compound, space group, system, theory, conduction band minimum below the vacuum level [eV]
Ag2Zn2TeO6(010) slab, C2/m, 4.6 Å thin film, mBEEF, 4.08
ordered Sn0.5Ge0.5Te(100) slab, Fdd2, 10.8 Å thin film, DFT (LDA), 4.63